DFT results

Q: What does rev-vdW-DF2 with HSE06 band edges give for O_{i} in InAl7N8 (Cm, No. 8) (ordered alloy, chemical potentials referenced to the elemental phases) (remark: a lower state may be missing; not checked against measurements)?
A: The formation energy with the Fermi level at midgap is 0.50 eV.

Task: estimate the r²SCAN on HSE06 geometries result for a nearest-neighbor V_{Ga}–S_{P} pair in cubic gallium phosphide (Q = -1, S = 1/2, point group ~Cs).
Answer: net unpaired spin on all gallium atoms combined 0.09 electrons, net unpaired spin on all phosphorus atoms combined 0.90 electrons and net unpaired spin on all sulfur atoms combined 0.01 electrons